[mBJ] GeBiSbS4 (I-4m2, no. 119), pressurized to 2 GPa: calculated band gap = 0.00 eV
[GGA-PBEsol] cesium cadmium lead bromide (Cs2CdPbBr6) (P4/mmm, no. 123), under biaxial strain of +3% in the (100) plane, other dimensions fixed: E_strain = 11.14 meV per atom, average in-plane stress (σxx + σyy)/2 (tensile > 0) = 1.501 GPa
[r²SCAN] vanadium ruthenium nickel silicide (VRu2NiSi4) (Pm, no. 6) (remark: doubtful: it includes the strain energy of another functional's geometry): heat of formation = -0.47 eV atom⁻¹
[GGA-PBEsol] SrBiO2I (Cmcm, no. 63), -1.5% [100] uniaxial strain, lateral dimensions fixed: mean nearest-neighbour (NN) spacing = 2.522 Å, shortest bond length from Sr to its first coordination sphere = 2.454 Å, maximum distance from Sr to its first-shell neighbors = 2.454 Å